Calculated properties

Calculations on Lu2Sc4TaO12 [P1] with HSE06 hybrid DFT (remark: doubtful: the cells may differ in a second way, such as a distortion that only some of them made, so their differences needn't come from the stated change) yield an alloy formation enthalpy from the R-3 parent compounds Sc6TaO12 and Lu6TaO12 of 5.772 meV atom⁻¹.